Simulation summary

## bare Cu(110) surface, etch step CH3Cl(g) → CH3 (on 2 Cu) + Cl (on 2 Cu) (CH3Cl breaking its C-Cl bond), periodic surface cell, 1.08 nm² in area
r2SCAN+rVV10 results
remark: a structure isn't fully relaxed
Cl-C distance at the transition state (a bond that the reaction breaks): 2.31 Å
lower bound on the transition state's imaginary frequency: 422 cm-1

## bare (110) surface of rutile TiO2, etch step CH3Cl(g) → CH3 (on 1 O) + Cl (on 1 Ti) (CH3Cl breaking its C-Cl bond), periodic surface cell, 1.15 nm² in area
r2SCAN+rVV10 results
remark: sensitive to the slab's thickness
Cl-C distance at the transition state (a bond that the reaction breaks): 2.36 Å
lower bound on the transition state's imaginary frequency: 592 cm-1

## bare monoclinic HfO2(-111), etch step CH3Cl(g) → CH3 (on 1 O) + Cl (on 1 Hf) (CH3Cl breaking its C-Cl bond), 1.31 nm² cell
r2SCAN+rVV10 results
Cl-C distance at the transition state (a bond that the reaction breaks): 2.30 Å
lower bound on the transition state's imaginary frequency: 529 cm-1

## bare Ir(111) surface, etch step CCl4(g) → CCl (on 1 Ir) + Cl (on 1 Ir) + 2 Cl (each on 3 Ir) (CCl4 breaking its C-Cl bond), periodic surface cell, 1.02 nm² in area
r2SCAN+rVV10 results
remark: a structure isn't fully relaxed
Cl-C distance at the transition state (a bond that the reaction breaks): 2.50 Å
lower bound on the transition state's imaginary frequency: 95 cm-1